Computed values

Task: estimate the r2SCAN result for Ru9MoTi2 in P-3m1.
Answer: lowest optical phonon at the zone centre (negative if imaginary) 86.04 cm⁻¹

Task: estimate the HSE06 result for Pd3CaB in P4mm.
Answer: lowest optical phonon at the zone centre (negative if imaginary) 105.6 cm⁻¹

Task: estimate the r2SCAN result for BiYO4 in P2/c.
Answer: lowest optical phonon at the zone centre (negative if imaginary) 85.71 cm⁻¹, mean lattice thermal conductivity at 300 K 3.706 W/(m K) and mean lattice thermal conductivity at 300 K with a single isotope of each element 3.707 W/(m K)

Task: estimate the SevenNet-l3i5 (machine-learned potential) result for Mn3Nb2Si in R-3m.
Answer: lowest optical phonon at the zone centre (negative if imaginary) 125.3 cm⁻¹

Q: What does PBEsol give for KFrF2 in R-3m (-2.4% isotropic strain within the (0001) plane)?
A: The lowest optical phonon at the zone centre (negative if imaginary) is 64.45 cm⁻¹, the mean electronic relative permittivity is 2.449, the long-wavelength refractive index (mean over directions) is 1.565 and the birefringence (extraordinary less ordinary index) is -0.041.

Q: What does PET-MAD-S 1.6 (machine-learned potential) give for TaWMo2P4 in Pmm2?
A: The lowest optical phonon at the zone centre (negative if imaginary) is 113.8 cm⁻¹.

Task: estimate the optB88-vdW result for WSnS4 in P2/m.
Answer: lowest optical phonon at the zone centre (negative if imaginary) -57.47 cm⁻¹

Q: What does PBEsol give for zinc-blende SiGe (+1.2% [001] uniaxial strain)?
A: The lowest optical phonon at the zone centre (negative if imaginary) is 406.8 cm⁻¹.

Q: What does LDA give for NO2 in Im-3?
A: The lowest optical phonon at the zone centre (negative if imaginary) is 76.16 cm⁻¹.

Task: estimate the PBEsol result for Al2CdSe4 in Cccm.
Answer: lowest optical phonon at the zone centre (negative if imaginary) -53.96 cm⁻¹

Task: estimate the MACE-MPA-0 (machine-learned potential) result for AlCu3Y2 in Cm.
Answer: lowest optical phonon at the zone centre (negative if imaginary) 81.75 cm⁻¹

Q: What does r2SCAN+D3(BJ) give for Rb2SrCdCl6 in Fm-3m?
A: The lowest optical phonon at the zone centre (negative if imaginary) is -59.18 cm⁻¹, the mean electronic relative permittivity is 2.626, the long-wavelength refractive index (mean over directions) is 1.621 and the birefringence (extraordinary less ordinary index) is 0.000.

Task: estimate the MACE-MPA-0 (machine-learned potential) result for AgCu2AsSe4 in I-42m.
Answer: lowest optical phonon at the zone centre (negative if imaginary) 38.47 cm⁻¹

Task: estimate the SOGGA result for Al5As3O3 in Pmm2.
Answer: lowest optical phonon at the zone centre (negative if imaginary) 61.81 cm⁻¹

Q: What does PBEsol give for CuCo3Ti4 in Pmmm?
A: The lowest optical phonon at the zone centre (negative if imaginary) is -42.22 cm⁻¹.

Q: What does r2SCAN give for CsC2O2 in C2/m (-2.4% [010] uniaxial strain)?
A: The lowest optical phonon at the zone centre (negative if imaginary) is 57.22 cm⁻¹, the mean electronic relative permittivity is 2.650 and the long-wavelength refractive index (mean over directions) is 1.628.

Task: estimate the BEEF-vdW result for LuLaCdSiO6 in R3.
Answer: lowest optical phonon at the zone centre (negative if imaginary) 93.97 cm⁻¹

Task: estimate the HSEsol result for PbSb2O6 in C2/m (constrained to the PbV2O6 lattice).
Answer: lowest optical phonon at the zone centre (negative if imaginary) 54.40 cm⁻¹

Q: What does PBEsol give for Ba3ZrTi2O9 in P-3m1?
A: The lowest optical phonon at the zone centre (negative if imaginary) is -74.46 cm⁻¹.

Task: estimate the r2SCAN result for Sn2GeSi2 in R-3m (-0.8% isotropic strain within the (0001) plane).
Answer: lowest optical phonon at the zone centre (negative if imaginary) 33.64 cm⁻¹

Task: estimate the PBEsol result for Ga2AgHf3 in P4/mmm.
Answer: lowest optical phonon at the zone centre (negative if imaginary) 65.94 cm⁻¹

Q: What does PET-OMat-S (machine-learned potential) give for NaPS2 in C2/c?
A: The lowest optical phonon at the zone centre (negative if imaginary) is -75.91 cm⁻¹.

Q: What does LDA give for GaNiPdHf in F-43m?
A: The lowest optical phonon at the zone centre (negative if imaginary) is 94.14 cm⁻¹.

Task: estimate the HSE06 result for AuSrBaP in F-43m.
Answer: lowest optical phonon at the zone centre (negative if imaginary) 68.21 cm⁻¹